1. Zn4SnSiO8 (I-4, #82): r2SCAN meta-GGA volume 12.3 Å³ per atom